Simulation summary

Within r²SCAN+rVV10, Y₂CdSe₄(101) (Pnma) is found to have a VBM depth below vacuum of 5.3 eV.
Cs₂PdGeO₄(101) (P4₂/m) was studied in DFT (r2SCAN), where its VBM depth below vacuum equals 2.7 eV.
Within DFT (r2SCAN), NaSr₃LaTi₅O₁₅(100) (I4̄2m) is found to have a VBM depth below vacuum of 6.5 eV.
Within DFT (r2SCAN), farringtonite tribasic magnesium phosphate(110) (P2₁/c) is found to have a VBM depth below vacuum of 7.2 eV.